Formula	Symmetry	System	Method	Enthalpy of mixing [meV atom⁻¹]	Solid-solution interaction parameter W [eV per shared site]	D_calc [g/cm^3]	Volume in excess of the Vegard's law prediction [%]
AgIn(Te₁₋ₓSeₓ)₂ (x = 0.75)	I4̄2d	substitutionally disordered alloy	r2SCAN+rVV10	6.5	0.069	5.81	-0.2